With r²SCAN, we obtain for Hf2TiPd4As4 [Pm] a volume of 17 A^3/atom.
Calculations on CsRbAgSb [P21/m] with MACE-MPA-0 (machine-learned potential) yield a volume of 41 A^3/atom.